First-principles data

Crystal; Symmetry; Functional; Result
Au2Sr4O; I4/mmm, no. 139; r2SCAN meta-GGA; "reflectance (450 nm) 43 %; reflectance (550 nm) 55 %; reflectance (633 nm) 62 %; reflectance (650 nm) 62 %"
Al5RhCr; P4/mmm, no. 123; r2SCAN meta-GGA; "nearest neighbours (Rh–Al) 2.49 Å; nearest neighbours (Al–Al) 2.76 Å; nearest neighbours (Cr–Al) 2.76 Å"